Calculated properties

Ca-Si co-doped wurtzite GaN with 25% Ca and 25% Si on the cation sites, fully relaxed, single Ga24Ca12Si12N48 SQS by r2SCAN+rVV10 → effective CN of Ga 3.8, mean interatomic distance from Ga to its bonded neighbors 1.952 angstrom, effective CN of Ca 4.1, mean interatomic distance from Ca to its bonded neighbors 2.283 angstrom, effective CN of Si 3.7, mean interatomic distance from Si to its bonded neighbors 1.760 angstrom
a free-standing (100) film of 8 cation layers cut from anatase (I41/amd) TiO2, 2×1 cell, with 4 HF taken up on each face per 72 Å² cell by one-shot HSE06 on r2SCAN+rVV10 orbitals and geometries (remark: not checked against measurements; sensitive to the arrangement of H; the k-mesh can miss a band edge) → average ionization potential of the two surfaces 8.73 eV
a-Ta2O5 with a surface OH coverage of 4.7 per nm², reaction C4H10O3P* + H2O → BuPO3H2 + OH* at a full inhibitor layer of butylphosphonic acid (bound by BuPO3H2 + OH* → PC4H10O3* + H2O; 4.7 per nm²), A = 1.27 nm², P = 10 Pa by transition-state theory on ωB97M-V//r2SCAN+rVV10 (remark: r2SCAN+rVV10 missed its lab check on layers' densities and losses; one patch of a glass that a learned potential made; the reference surface relaxed to a lower form; the slab has a lower form) → EA (Arrhenius) for volatile product desorption at 250 °C 1.98 eV, log10(k_des/s⁻¹) of the gaseous product at 250 °C 2.9
gas-phase dissociative ionization e⁻ + BMe3(PH3) → BMe2(PH3)⁺ + CH3 + 2 e⁻ by ωB97M-V//ωB97X-D3(BJ) (remark: not checked against measurements) → thermodynamic energy threshold E_thr at 0 K 9.06 eV
Cu in Fm-3m, slip by 1/6[11-2] on (111), under 3% tensile strain along the plane's normal, counting the work against that constant stress by DFT-r2SCAN (remark: not checked against measurements) → unstable stacking fault energy γ_usf with relaxation only normal to the slip plane 146 mJ/m², position of the unstable stacking fault as a fraction of the slip vector (normal relaxation only) 0.53, maximum restoring stress, relaxation along the plane normal only 2.95 GPa, γ-surface energy at the full slip vector, atoms relaxed only perpendicular to the slip plane 39.5 mJ/m²
fluorinated In2O3(111) in the bixbyite structure, with 3.4 bridging F nm⁻², after replacing 0.6 O nm⁻² by 2 F each, reaction O(surface) + 2 HF(g) → 2 F(surface) + H2O(g), 1.78 nm^2 surface supercell by rev-vdW-DF2//r2SCAN+rVV10 (remark: not checked against measurements) → mean energy change of the reaction on going from zero to this coverage -1.29 eV
interstitial H at the coincidence interface of Pnma NiSi(010) with Ta-terminated WC-type TaN(0001), area per solute 1.42 nm², supercell with 5:19 surface cells, rotation angle 7.4°, in-plane strains in TaN of 3.5% and -3% by RPBE (remark: the same calculation in r2SCAN missed its lab check; an idealized interface, with no sites tried inside the TaN; the conductor would break within itself first) → Rice-Wang embrittlement energy per solute atom, signed negative for embrittlers and positive for cohesion enhancers, solute ending up on the TaN fracture surface -1.14 eV
the reaction AlH2(acac)* → AlH(acac)* + H* on Al/Rh-terminated RhAl(110), acac: acetylacetonate by rev-vdW-DF2 (remark: this method puts whole depositions too far uphill) → ΔE_rxn (species adsorbed separately) -0.04 eV
IGZO in P2/m, No. 10, complex formed by nitrogen on the oxygen site and lithium on the zinc site (NO–LiZn), Ga and Zn ordered in rows, charge -1, spin 1/2, on the O site with 2 Ga and 2 Zn at a mean 2.03 Å, about Cs symmetry, nucleus: Zn with 1 N at 1.96 Å and 3 O at 1.98 to 2.05 Å, 1.96 Å from the atom with the most spin by r2SCAN on HSE06 geometries → zinc-67 nuclear quadrupole coupling constant (NQCC) -15.8 MHz, spin-up minus spin-down electron count in the atom's Voronoi cell 0.004 electrons
reaction EtCpH* → (EtCp)* + H* on Ni/Si-terminated NiSi(010) (axes b < a < c), EtCpH: 1-ethylcyclopentadiene by r2SCAN+rVV10//rev-vdW-DF2 (remark: the same calculation in rev-vdW-DF2 missed its lab check) → ETS − EIS, with the adsorbed reactant as initial state 1.01 eV, Ea,app (from the gas-phase reactant) -1.83 eV
*CO2 → *CO + *O on Mo(110) predosed with carbon to 5.3 atoms nm⁻², cell cross-section 1.12 nm^2 by RPBE//rev-vdW-DF2 (remark: the surface itself rearranges; the layer rearranges into a lower form than its reference; the layer has a lower arrangement that the search missed) → transition-state energy relative to the separately adsorbed products 1.72 eV
first intermediate in the aqueous cleavage of the Si-Si bond of Si(OH)3-SiH3 (a cluster model of silicon) by NH3, 3 further explicit waters, etchant at 1 mol/L, associative path; at this point: adduct by B3LYP-D4/C-PCM → length of the Si–Si bond to the leaving group 2.359 angstrom, new Si–N bond length 2.052 angstrom, angle between the newly bound group and the leaving group at the reaction center 91 deg
osmium in P63/mmc, No. 194, Zr replacing Os at the I2 fault, (0001) plane, by PBEsol on r2SCAN geometries (remark: not checked against measurements) → segregation energy at the site closest to the fault plane (negative = bound) -0.636 eV
reaction 2 Al(CH3CH(CH2)CH3)3(g) + Ir(C2H4)2Cp(g) → IrAl(s) + AlCp(g) + 6 CH3C(CH2)CH3(g) + 2 C2H4(g) + 3 H2(g) by ωB97M-V with measured sublimation enthalpies and rev-vdW-DF2's formation energy of the solid (remark: this method missed its lab check) → ΔH(298 K) of reaction 2.96 eV
wurtzite-type CoO(0001) surface with a bridging OH coverage of 5.7 nm⁻² (model of the native oxide of Co), reaction C5H7O2* + H2O → Hacac + OH* at a full inhibitor layer of acetylacetone (enol) (bound by Hacac + OH* → C5H7O2* + H2O; 2.8 per nm²), A = 1.40 nm², P = 10 Pa by transition-state theory on rev-vdW-DF2//r2SCAN+rVV10 (remark: r2SCAN+rVV10 missed its lab check on layers' densities and losses; a higher saddle may lie on the way; a lower path may exist; includes a rearrangement of the surface; the saddle may be that of another motion; this method nearly closes the oxide's gap) → Arrhenius activation energy at 250 °C, relative to the adsorbed state 1.60 eV, log10(k/s⁻¹) from the adsorbed state at 250 °C -1.6
rhodium in Fm-3m, No. 225, free-standing (110) slab, 0.67 nm thick,, 5-atomic-layer slab, ordered O adsorption on the top side at a coverage of 9.8 × 10¹⁴ atoms/cm², conduction along [1-10] at 300 K by DFT-r2SCAN (remark: not checked against measurements; magnetic here, unlike the bulk, perhaps spuriously; functionals differ widely on its moments) → conductance per unit width in the ballistic limit (Fermi energy shifted by -0.2 eV) 13.1 G₀/nm, conductance per unit width in the ballistic limit (Fermi energy shifted by -0.1 eV) 12.1 G₀/nm, conductance per unit width in the ballistic limit (Fermi energy shifted by +0.1 eV) 11.2 G₀/nm, conductance per unit width in the ballistic limit (Fermi energy shifted by +0.2 eV) 11.1 G₀/nm